Crystal	Space group	Method	Energy of mixing from MgCdTe2 and MgCdS2 in the Cm structure [meV/atom]
MgCdTeS	Cm	SOGGA	45.72